| compound | functional | shortest Al_ads–Al_surf distance [Å] | Al–H bond length in the adsorbate [Å] |
|---|---|---|---|
| AlH on the Al-terminated (110) surface of D0₂₃ ZrAl3 | rev-vdW-DF2 | 2.55 | 1.59 |